With r2SCAN meta-GGA, we obtain for Rh migration by the vacancy mechanism in HfB2 (P6/mmm) (on Hf's site, paired with a vacancy of Hf) (remark: not checked against measurements; activation energies built on it missed their lab check) a barrier to migration parallel to the (001) plane of 4.88 eV, an upper limit on the migration energy for diffusion in all three dimensions of 8.51 eV and an E_saddle,max (solute hops) − E_min (solute–vacancy pair) of 2.30 eV.